Computed values

Within r2SCAN+rVV10, the reaction SiHCl3(g) → SiCl3* + H* (dissociative adsorption) at two neighbouring top atoms (bare C and bare C) on otherwise H-covered 4H-SiC(000-1) (0.98 nm² cell) is found to have a Si–C distance for the bond formed in the reaction, in the product of 1.85 Å and a H–C distance for the bond formed in the reaction, in the product of 1.10 Å. Within r2SCAN+rVV10, the reaction OH* + BuCCH → C6H9* + H2O (BuCCH = 1-hexyne) on methylated amorphous SiO₂ with 2.8 Si-CH₃/nm² and 1.4 OH/nm² (model of SiOCH) (surface cell area 1.45 nm²) (remark: one patch of a glass that a learned potential made; the slab may have a lower form) is found to have a Si-C distance of the bond formed in the reaction, in the product geometry of 1.79 Å.